Calculated properties

| Compound | Space group | System | Theory | Remark | Surface energy σ [J/m^2] |
|---|---|---|---|---|---|
| CaLaPt₄In₂ | P-6m2 | (11-20) surface, 6.9 Å thick film | HISS | doubtful: it includes the strain energy of another functional's geometry | 1.1 |